formula	space group	method	result
H5MnZn2	Imm2	r2SCAN shifted to the HSE06 gap	refractive index at 589 nm (along a) 2.46; refractive index at 589 nm (along b) 2.45; refractive index at 589 nm (along c) 2.43
In$_2$NbTi	No. 123	DFT-r2SCAN	electrons per atom (filled shells, Ti 3d) 2.8; band centre from the Fermi level (filled shells, Ti 3d) -1.43 eV; electrons per atom (filled shells, Nb 4d) 4.5; band centre from the Fermi level (filled shells, Nb 4d) -1.89 eV; electrons per atom (filled shells, In 5s) 1.0; band centre from the Fermi level (filled shells, In 5s) -6.60 eV